With harmonic transition-state theory on rev-vdW-DF2, we obtain for the decomposition of chemisorbed or physisorbed Al(CH₃)ClI to surface-bound Al(CH₃)I and Cl on Al/Sc-terminated Al₃Sc(111) (remark: this method missed its lab check on barriers) a decadic logarithm of the forward rate coefficient in s⁻¹ at 200 °C of 9.2, a decadic logarithm of the forward rate coefficient in s⁻¹ at 300 °C of 9.8, a decadic logarithm of the forward rate coefficient in s⁻¹ at 400 °C of 10.2, a log10 of the backward rate constant in site⁻¹ s⁻¹ at 300 °C and unit coverages of 9.7 and a log10 of the reaction probability per incident gas molecule at 300 °C of 0.0.

With ωB97M(2)//PBE0-D3(BJ), we obtain for the gas-phase reaction Ga(OEt) → Ga + OEt (remark: not checked against measurements) a bond dissociation energy at 298 K (as an enthalpy) of 401.4 kJ mol⁻¹.

Calculations on MoF₅(ad) → MoF₄(ad) + F(ad) on β-Mo₂N(001) (Mo/N-terminated) with optB88-vdW//rev-vdW-DF2 (remark: this method puts whole depositions too far uphill) yield an energy change of the surface reaction, each species adsorbed on its own of -0.36 eV.

Calculations on gaseous ZnC5H13NO, the monomer of Zn4(dmae)4(Me)4 (from the crystal with space group P42/n, 2 formula units per primitive cell) with rev-vdW-DF2 yield a dipole moment of 4.01 D and a smallest harmonic vibrational wavenumber ν̃_min of 25 cm^-1.